compound, space group, system, functional, remark, result
gas-phase dissociation La(NMe2)3⁻ → La(NMe2)2⁻ + NMe2, -, -, ωB97M-V//ωB97X-D3(BJ), not checked against measurements, dissociation energy at 0 K 3.12 eV
TiSi2, Cmcm, "free-standing 0.95 nm diameter [001] nanowire, 18 atoms per repeat, as Ti6Si12, 300 K, current along the wire", PBEsol on rescaled r2SCAN geometries, "not checked against measurements; its moments gain little, and may vanish with more k-points", ballistic conductance for a Fermi level shift of -0.2 eV 5.92 G₀; ballistic conductance for a Fermi level shift of -0.1 eV 5.50 G₀; ballistic conductance for a Fermi level shift of +0.1 eV 2.41 G₀; ballistic conductance for a Fermi level shift of +0.2 eV 4.34 G₀
gaseous SrI, -, name: strontium monoiodide, binary-encounter-Bethe (BEB) theory on G0W0 levels//ωB97X-D3(BJ), not checked against measurements, electron-impact TICS at 50 eV 12.0 Å²; electron-impact TICS at 70 eV 11.0 Å²; electron-impact TICS at 100 eV 9.54 Å²; electron-impact TICS at 200 eV 6.46 Å²; electron-impact TICS at 500 eV 3.37 Å²; electron-impact TICS at 1000 eV 1.95 Å²
CH3NCH2 adsorbed on Al/Cu-terminated θ-CuAl2(101), -, -, detailed balance with unit sticking on rev-vdW-DF2, this method missed its lab check on binding energies, log10(k_des/s⁻¹) at 200 °C 1.9; log10(k_des/s⁻¹) at 300 °C 4.7; log10(k_des/s⁻¹) at 400 °C 6.6
third transition state in the aqueous cleavage of the Ga-O bond of Ga(OH)2(H2O)-OSi(OH)3 (a cluster model of a silicate of Ga) by HF, -, "3 further explicit waters, etchant at 1 mol/L, a path on which the metal first binds the new group; at this point: Ga-O breaks", ωB97M-V/SMD//B3LYP-D4, -, Wiberg bond index (WBI) for the Ga-O bond to the departing group 0.15; partial charge on the central Ga from IAO population analysis 1.41 e; q_IAO(leaving O) -0.88 e
hafnia, "Pca2_1, No. 29", "H-C pair (H(i)–C(O)), charge 0, spin 1/2, on the O site with 3 Hf at a mean 2.10 Å, about C1 symmetry, nucleus: Hf with 6 O at 2.04 to 2.22 Å, 1 C at 2.29 Å and 1 H at 2.47 Å, 2.29 Å from the atom with the most spin", r2SCAN on HSE06 geometries, this charge is never the stable one; the electron may be partly the host's own, local spin population from Voronoi analysis 0.067 electrons
CF2 on clean Si(111)-(2×2) with adatoms and rest atoms, -, "coverage 0.65 per nm², reacted: split into CF (on Si) and F (on Si), 1 C-F bond opened", r2SCAN+rVV10, this method missed its lab check; other products may be lower, reactive adsorption energy from the gas (negative if exothermic) -3.92 eV
an O vacancy with added 2 H near the interface of amorphous ZrO2 on amorphous SiO2, -, 0.3 Å into the amorphous ZrO2 from interface 1, DFT (r2SCAN), one site in one model; a lower structure may be missing; the passivant doesn't stay bonded at the defect; a nearby site is lower; a lower state of another sort isn't counted; an unsure charge correction; not checked against measurements, "total binding energy with respect to 2 isolated H atoms (positive = stable), Fermi level at the a-ZrO2 valence band edge 8.95 eV"
interstitial O near the interface of SiO2 on Si0.75Ge0.25(001) strained to Si, -, "1.8 Å into the Si0.75Ge0.25 from interface 1, bonded to 2 Si at charge 0, bonded to 2 Si at charge -2, Fermi level at the VBM of Si0.75Ge0.25, against O2 molecules", DFT (r2SCAN), one site in one model; its depth differs with its charge; not checked against measurements, "formation energy, charge state -2 0.22 eV"
reaction RhCl(CO)2* + Al* → Rh(CO)2* + AlCl* on the Rh(100) surface, -, -, harmonic transition-state theory on optB88-vdW//rev-vdW-DF2, the same calculation in rev-vdW-DF2 missed its lab check on barriers, "log10 of the forward rate coefficient in s⁻¹ per surface site at 200 °C, for unit coverages of the reactants 11.0; log10 of the forward rate coefficient in s⁻¹ per surface site at 300 °C, for unit coverages of the reactants 11.3; log10 of the forward rate coefficient in s⁻¹ per surface site at 400 °C, for unit coverages of the reactants 11.5; base-10 logarithm of the per-site reverse rate constant in s⁻¹ at 300 °C and unit coverages 5.3"
the gas-phase dissociative electron attachment e⁻ + BCl3(thf) → BCl3⁻ + THF, -, thf: tetrahydrofuran, CCSD(T)//ωB97X-D3(BJ), not checked against measurements, "Eth (thermochemical, 0 K) 0.30 eV"
surface reaction Al(CH3CH(CH2)CH3)(ads) → Al(ads) + CH3CH(CH2)CH3(ads) on Ni2Al3(10-11) with Al termination, -, -, harmonic transition-state theory on r2SCAN+rVV10//rev-vdW-DF2, the same calculation in rev-vdW-DF2 missed its lab check on barriers, log10 kf(200 °C) in s⁻¹ 2.8; log10 kf(300 °C) in s⁻¹ 4.5; log10 kf(400 °C) in s⁻¹ 5.8; base-10 logarithm of the per-site reverse rate constant in s⁻¹ at 300 °C and unit coverages 2.6
amorphous In-Ga-Zn oxide (In:Ga:Zn = 1:4:1), -, "Ga atom (with a share of the trapped electrons; neighbours O at 1.91, 1.93, 1.93 and 2.32 Å; nearest metal Ga at 2.59 Å; 1.78 Å from the defect) at an O vacancy (charge 0; the missing O was bonded to 3 Ga and 1 Zn; nearest metals Ga at 1.4 Å, Ga at 1.8 Å, Ga at 2.4 Å, Zn at 2.5 Å and Ga at 3.7 Å)", r2SCAN ΔSCF, not checked against measurements; a learned potential made the glass, Ga 2p core-level shift (CLS) from the mean Ga binding energy in the pristine film -0.76 eV
MgZnO2 (Pmc21) with Sb on 12.5% of the Zn sites (2.6×10²¹ cm⁻³), -, "ordered alloy, periodic array of neutral dopants, at the undoped r2SCAN lattice, site symmetry m, no spin-orbit coupling", HSE06 on r2SCAN geometries, "not checked against measurements; the host is distorted throughout the cell; another form is close in energy, and other methods may prefer it", calculated eigenvalue gap between occupied and empty bands of the doped system on the k-mesh used 1.062 eV
gaseous FeF(CO)4, -, name: tetracarbonylfluoroiron, r2SCAN-D4//ωB97X-D3(BJ), "not checked against measurements; this method's vertical and adiabatic electronic energies are in an impossible order, so at least one is poor", vertical ionization energy 8.58 eV
Ni3Si, Pm-3m, S trapped at a vacancy of Ni, r2SCAN+rVV10 on rescaled r2SCAN geometries, "not checked against measurements; the small cell strains the interstitial, raising its energy", log₁₀ cv for 50% S trapping at 100 °C (cv in vacancies per host atom) -51.7; log₁₀ cv for 50% S trapping at 400 °C (cv in vacancies per host atom) -29.1; log₁₀ cv for 50% S trapping at 800 °C (cv in vacancies per host atom) -18.6
Ta-site-substituted KTaO3 in the perovskite structure (6 Nb per 8 f.u.), -, "one SQS supercell relaxed to zero stress, Cm symmetry", DFT (PBEsol), not checked against measurements; one mode may be slightly unstable, "lowest zone-center optical phonon frequency of the 40-atom cell without LO-TO splitting 75 cm⁻¹; frequency of the highest zone-center optical mode (40 atoms per cell, no LO/TO splitting) 895 cm⁻¹"
breaking of the silicon–silicon bond in SiH2(OH)-Si(SiH3)2GeH3 (a molecular model of SiGe) by the HF2⁻ ion in water, -, "3 extra explicit H2O, [etchant] = 1 M, associative pathway", PBE0-D3(BJ)/SMD//B3LYP-D4, this method missed its lab check, "Gibbs energy change from the separated reactants to the first intermediate (adduct) at 25 °C 35.5 kJ mol⁻¹; Gibbs free energy of the second intermediate (bond cleaved, new group on the central atom) relative to the separated reactants at 25 °C 24.3 kJ mol⁻¹; ΔG‡ for H transfer via TS3 measured from the separated reactants at 25 °C 35.9 kJ mol⁻¹"
an extra Ti atom in amorphous HfSiO4, -, Fermi level at mid-gap, PBEsol on r2SCAN geometries, not checked against measurements; a learned potential made the glass, minimum-energy charge state q 3 e
gaseous Cr(CO)4(PH3), -, name: tetracarbonyl(phosphine)chromium, PBE0-D3(BJ)//ωB97X-D3(BJ), not checked against measurements, VEA 1.49 eV; adiabatic electron affinity (AEA) 1.78 eV; vertical electron detachment energy of the anion 2.08 eV
gallium-doped tetragonal ZrO2 (space group P42/nmc) with Ga on 6.25% of its cation sites and compensating vacancies on 1.56% of its O sites, -, "film constrained in plane to the (111) net of the polar phase, biaxially strained by +2%, own lowest-energy orientation, alloy modeled by one Zr30Ga2O63 SQS", DFT (PBEsol), "the same calculation in r2SCAN+rVV10 missed its lab check; the tetragonal cell is distorted, and is tetragonal only on average", energy referenced to the polar Pca21 film -1.2 meV per formula unit
hexagonal lanthana, -, "Sr-F pair (Sr(La)–F(O)), charge 0, on the O site with 6 La at 2.73 Å, atom: O with 3 La at 2.33 to 2.42 Å and 1 Sr at 2.40 Å, 2.4 Å from the defect", PBEsol ΔSCF on r2SCAN geometries, such values missed their lab check, O 1s XPS chemical shift vs. the equivalent site in the defect-free crystal -0.12 eV; O 1s XPS chemical shift vs. the mean of all oxygen sites in the defect-free crystal 0.00 eV
"Re_Hf-doped HfS2 (P-3m1) at 11.1% site fraction, 1.7×10²¹ Re/cm³", -, "bulk, supercell model with neutral dopants, fixed undoped r2SCAN+rVV10 lattice, Wyckoff site symmetry -3m", r2SCAN+rVV10, not checked against measurements, average bond length around Re 2.464 Å; displacement of the Re atom from its ideal lattice site 0.00 Å; total spin moment per impurity 3 μB; mean nearest-neighbour distance at the substitution site in the pristine host 2.539 Å
P adatom on Al(110), -, -, r2SCAN+rVV10, this method missed its lab check on barriers, "surface migration energy by the hopping mechanism, easiest direction 0.672 eV"